When the Cu_Hf defect in ordered Hf₀.₅Zr₀.₅O₂ [P1̄, no. 2] (an ordered alloy) is calculated with HSE (remark: the carriers may be the host's own; a charge may not be stable; a further charge may be stable; this method missed its lab check), the highest thermodynamically stable charge state is 3 e.
When the Br_Se defect in rhombohedral indium monoselenide (on the 3a site with 3 In neighbours at a mean 2.65 Å) is calculated with HSE (remark: this method missed its lab check), the highest thermodynamically stable charge state is 1 e and the lowest stable charge state q is 0.00 e.
When the Zr_B defect in c-boron nitride is calculated with HSE (remark: this method missed its lab check), the highest thermodynamically stable charge state is 1 e and the lowest stable charge state q is 0.00 e.
We ran DD-RSH-CAM on the Na_Ga defect in gallium arsenide (remark: a further charge may be stable) and found that its highest thermodynamically stable charge state is 0.00 e and its lowest stable charge state q is -2 e.
When the Moᵢ defect in greenockite (cadmium sulfide) is calculated with DD-RSH-CAM (remark: a lower state may be missing; a further charge may be stable; this method missed its lab check), the highest thermodynamically stable charge state is 3 e and the lowest stable charge state q is 0.00 e.
When Er on Sb's site in orthorhombic Sb2Se3 [Pnma] (on the 4c site with 6 Se neighbours at a mean 2.95 Å) is calculated with r2SCAN+rVV10 with HSE06 band edges (remark: a charge may not be stable), the highest thermodynamically stable charge state is 2 e and the lowest stable charge state q is -2 e.
We ran DD-RSH-CAM on interstitial Al in zinc-blende GaSb [F-43m] (remark: a lower state may be missing; this method missed its lab check) and found that its highest thermodynamically stable charge state is 1 e and its lowest stable charge state q is 0.00 e.
When Ir on Al's site in wurtzite AlN [P63mc] is calculated with DD-RSH-CAM, the highest thermodynamically stable charge state is 2 e.
We ran HSE on interstitial As in 2H-MoS2 [P63/mmc] (remark: a lower state may be missing; a charge may not be stable; a further charge may be stable; this method missed its lab check) and found that its highest thermodynamically stable charge state is 3 e.
When Nb on Zr's site in monoclinic ZrO2 [P21/c] is calculated with DD-RSH-CAM (remark: this method missed its lab check), the highest thermodynamically stable charge state is 1 e and the lowest stable charge state q is -1 e.
When C on Ce's site in ceria (CeO2) [Fm-3m] is calculated with r2SCAN with HSE06 band edges, the highest thermodynamically stable charge state is 4 e and the lowest stable charge state q is 0.00 e.
We ran DD-RSH-CAM on interstitial Ta in α-SnO [P4/nmm] (remark: a lower state may be missing; a charge may not be stable; this method missed its lab check) and found that its highest thermodynamically stable charge state is 3 e.
We ran HSE on C on S's site in 2H-WS2 [P63/mmc] (remark: a further charge may be stable) and found that its highest thermodynamically stable charge state is 0.00 e and its lowest stable charge state q is -1 e.
We ran r2SCAN+rVV10 with HSE06 band edges on the B_Ge defect in rhombohedral germanium telluride (remark: this method missed its lab check) and found that its highest thermodynamically stable charge state is 1 e.
When the C_In defect in bixbyite indium oxide (on the 24d site with 6 O neighbours at a mean 2.19 Å) is calculated with r2SCAN with HSE06 band edges (remark: this method missed its lab check), the highest thermodynamically stable charge state is 1 e and the lowest stable charge state q is 0.00 e.
When the S_Sb defect in indium antimonide is calculated with DD-RSH-CAM (remark: a further charge may be stable; this method missed its lab check), the highest thermodynamically stable charge state is 1 e and the lowest stable charge state q is 0.00 e.
When the Hᵢ defect in rhombohedral barium titanate [R3m, no. 160] is calculated with r2SCAN with HSE06 band edges (remark: a lower state may be missing; a further charge may be stable; not checked against measurements), the highest thermodynamically stable charge state is 1 e and the lowest stable charge state q is 0.00 e.
We ran DD-RSH-CAM on the Ba_Ga defect in β-gallium oxide [C2/m, no. 12] (on the 4i site with 4 O neighbours at a mean 1.85 Å) (remark: a further charge may be stable; this method missed its lab check) and found that its highest thermodynamically stable charge state is 2 e and its lowest stable charge state q is -1 e.
When the Nb_Hf defect in o-hafnium oxide [Pca2₁, no. 29] is calculated with r2SCAN with HSE06 band edges (remark: this method missed its lab check), the highest thermodynamically stable charge state is 1 e.
We ran DD-RSH-CAM on the P_Si defect in ordered Ge₀.₂₅Si₀.₇₅ [P4̄m2, no. 115] (an ordered alloy, on the 1c site with 4 Si neighbours at a mean 2.36 Å) (remark: a further charge may be stable; this method missed its lab check) and found that its highest thermodynamically stable charge state is 1 e and its lowest stable charge state q is 0.00 e.
We ran HSE on the Cᵢ defect in aluminum arsenide (remark: a lower state may be missing; this method missed its lab check) and found that its highest thermodynamically stable charge state is 1 e and its lowest stable charge state q is -2 e.
When the Si_O defect in α-alumina [R3̄c, no. 167] is calculated with DD-RSH-CAM, the highest thermodynamically stable charge state is 6 e and the lowest stable charge state q is -2 e.
We ran r2SCAN with HSE06 band edges on a K-on-Zn substitution in ZnInGaO4 (zinc indium gallium oxide) [R3m] (remark: a further charge may be stable; this method missed its lab check) and found that its highest thermodynamically stable charge state is 0.00 e and its lowest stable charge state q is -1 e.
When the Fᵢ defect in silicon is calculated with HSE (remark: a lower state may be missing; this method missed its lab check), the highest thermodynamically stable charge state is 1 e and the lowest stable charge state q is -1 e.
We ran DD-RSH-CAM on the Sn_Pb defect in tetragonal lead titanate and found that its highest thermodynamically stable charge state is 2 e and its lowest stable charge state q is 0.00 e.
We ran r2SCAN+rVV10 with HSE06 band edges on the Br_Se defect in arsenic triselenide [C2/m, no. 12] (on the 4i site with 3 As neighbours at a mean 2.62 Å) (remark: this method missed its lab check) and found that its highest thermodynamically stable charge state is 1 e and its lowest stable charge state q is -1 e.
We ran HSE on the Na_Zn defect in zinc oxide (remark: a lower state may be missing; a further charge may be stable; not checked against measurements) and found that its highest thermodynamically stable charge state is 0.00 e and its lowest stable charge state q is -1 e.
We ran HSE on vanadium (V, which isn't a vacancy) on Cd's site in zinc-blende CdTe [F-43m] (remark: this method missed its lab check) and found that its highest thermodynamically stable charge state is 1 e and its lowest stable charge state q is 0.00 e.
We ran r2SCAN with HSE06 band edges on the Bᵢ defect in zinc blende aluminum phosphide (remark: a lower state may be missing) and found that its highest thermodynamically stable charge state is 3 e and its lowest stable charge state q is -1 e.
We ran r2SCAN with HSE06 band edges on In on Si's site in beta-Si3N4 [P63/m] (remark: a further charge may be stable; this method missed its lab check) and found that its highest thermodynamically stable charge state is 0.00 e.
We ran HSE on the Y_Si defect in 3C-silicon carbide (remark: not checked against measurements) and found that its highest thermodynamically stable charge state is 1 e and its lowest stable charge state q is -1 e.
We ran r2SCAN with HSE06 band edges on Zr on Al's site in YAG (Y3Al5O12) [Ia-3d] (on the 16a site with 6 O neighbours at a mean 1.92 Å) (remark: a further charge may be stable; this method missed its lab check) and found that its highest thermodynamically stable charge state is 1 e and its lowest stable charge state q is 0.00 e.